DFT results

r²SCAN predicts that an O atom (bonded to 1 Ga and 3 Zn; 3.19 Å from the defect) at an O vacancy holding one H (charge -1; as H on metal; the missing O was bonded to 3 In and 1 Zn; nearest metals Zn at 1.6 Å, In at 1.9 Å, In at 2.4 Å, In at 2.4 Å and Ga at 3.5 Å) in glassy InGaZnO4 (remark: such values missed their lab check; a learned potential made the glass; metals trap two of the electrons, and in HSE06 such forms are almost never as stable as charge +1) has a quadrupole coupling C_Q of ¹⁷O of -2.82 MHz and a field-gradient asymmetry η of 0.86.